Computed values

Ga₃Al₂P₃As₂ [No. 44]
functional: N12
hole eff. mass (directional harmonic avg.): 0.254 m0

CaMg₇O₈ [No. 156]
functional: DFT (PBEsol)
hole eff. mass (directional harmonic avg.): 1.144 m0
polycrystalline shear modulus in the Voigt-Reuss-Hill approximation: 31.45 GPa
Young's modulus E in the Hill approximation: 85.13 GPa
elastic constant C11: 174.2 GPa
elastic constant C12: 101.1 GPa